DFT results

C substituting for Si at the coincidence interface of Si-terminated NiSi2(111) with N-terminated TiN(111), one solute atom per 0.88 nm², matched at 7:12 surface cells, rotated by 10.9°, TiN strained by -2.8% and -2.8% | r2SCAN meta-GGA (remark: not checked against measurements; an idealized interface, with no sites tried inside the TiN; the fracture surfaces are metastable; the conductor would break within itself first) | free-surface segregation energy from its most stable form, off the lattice sites beside an empty Si site, in bulk NiSi2 (negative if bound) (solute on the NiSi2 fracture surface): -2.62 eV